Simulation summary

Task: estimate the HSE06-D3(BJ)//r²SCAN+rVV10 result for the etch step (*Si)SiI3 + I2(g) → *SiI + SiI4(g) (I2 breaking the last Si-Si back bond; once the site has reacted with 2 HI) on Si(100)-(2×1), with one H on each dimer atom (1.18 nm² cell) (remark: its k-points omit Γ, so the gap may be too wide; may include the relief of strain in an etched pit).
Answer: calculated gap between the highest occupied and lowest unoccupied levels of the thin slab, surface states included, after the step and loss of any gaseous product 2.28 eV, highest occupied energy level of the slab relative to vacuum after the reaction step and removal of any gaseous product -5.65 eV and position of the slab's lowest empty electronic level after the step and loss of any gaseous product (vacuum level set to zero) -3.37 eV